First-principles data

| Formula | Symmetry | Theory | Result |
|---|---|---|---|
| Co5SiP2 | P-3m1 | r²SCAN+rVV10 | theoretical band gap 0.0 eV |
| CaSiAs2S6 | R-3 | r²SCAN | formation energy per atom -0.7 eV/atom |